HSE03 predicts that Ga(Mn) in manganese selenide (MnSe) (R-3m) (substitution level 1/14) has a calculated largest E_g near the Fermi energy of 0.746 eV, a calculated energy of the lowest unoccupied state relative to the highest occupied state of 0.409 eV, a total spin magnetic moment of the cell of 4 μB and a maximum local spin moment of 4.453 μB. Experimentally, undoped MnSe (NaCl type, Fm-3m) has a band gap of 2.5 eV.
PBEsol predicts that the (10-10) surface of WN (P63mc) (5.0 Å film) has a mean NN distance of 1.913 Å, a distance between the top and bottom atomic planes of the slab of 3.446 Å and a minimum atomic pair distance r_min of 1.913 Å.